Hf2In2N (R-3m, no. 166) (at 12 GPa) was studied in DFT-r2SCAN, where its DOS near E_F (about ±0.2 eV) equals 0.342 states/eV per atom.

potassium aurate (Cmcm, no. 63) (-1.5% equibiaxial strain in (001)) was studied in optB88-vdW, where its E_strained − E_unstrained equals 1.936 meV atom⁻¹ and its average in-plane stress (tensile positive) equals -1.104 GPa.